DFT results

compound  symmetry  case  theory  remark  energy of substitution [eV]
beta-PbO2  P42/mnm  Pt substituting for Pb, 1 in 8  vdW-DF2  doubtful: the cell isn't fully relaxed  0.89
BaRh2P2  I4/mmm  Fe_Rh, 1 in 10  r²SCAN  -  0.68
Ga2B4As3Sb3  P3m1  Si substituting for B (site 3 of 4), 1 in 12  GGA-PBEsol  -  0.92
Cu3Sn  I4/mmm  Au_Cu (site 2 of 2), 1 in 24  HSE  -  0.00
stannite Cu2HgSnTe4  -  Ni_Sn, 1 in 4  r²SCAN  -  0.78
germanium disulfide (GeS2)  P4_2/nmc  Sn_Ge, 1 in 8  HSE06+D3(BJ)  -  0.03
TaWGe  P31m  Nb_Ta, 1 in 9  r2SCAN+SOC  -  -0.15
Zn3SSeTe  Imm2  P_Se, 1 in 5  r²SCAN  -  1.87
ordered InP0.5As0.5  Pmn2_1  Ge_In (next to 4 As), 1 in 16  HSE  doubtful: it includes the strain energy of another functional's geometry  1.44
HfNbWC3  P3m1  Ti_Hf, 1 in 4  GGA-PBEsol  doubtful: the cells may differ in a second way, such as a distortion that only some of them made, so their differences needn't come from the stated change  0.03
Mg8LaZn4  C2/m  Al substituting for Mg (12-fold site), 1 in 16  GGA-PBEsol  -  -0.15
magnesium germanium arsenide (MgGeAs2)  I-42d  Au_Mg, 1 in 8  r²SCAN  -  1.95
ordered In0.125Ga0.875Te0.125Se0.875  P3m1  Cl_Se (site 3 of 7), 1 in 21  r2SCAN+D3(BJ)  -  0.95
AlAs  P42/mnm  Sb substituting for As, 1 in 16  PET-OMat-S (machine-learned potential)  -  0.86
ordered Mg0.2Cd0.8S0.6Se0.4  Cm  Pb_Cd (site 4 of 4), 1 in 16  TM  doubtful: it includes the strain energy of another functional's geometry  0.81
ordered HgSe0.2Te0.8  Cm  Ag_Hg (site 5 of 5), 1 in 15  AM05  doubtful: it includes the strain energy of another functional's geometry  0.48